Simulation summary

Crystal & Symmetry & Functional & Remark & K/μ & Compressional wave velocity [km/s] & Transverse speed of sound [km/s] & Average sound speed v$_{avg}$ [km/s] & Debye temperature [K] & Lower limit of lattice thermal conductivity [W/m-K] \\
\hline
Bi2MnRuO8 & Cmmm & r2SCAN+U & metallic, and in good metals electrons carry most of the heat & 2.18 & 5.74 & 3.06 & 3.42 & 439 & 1.2 \\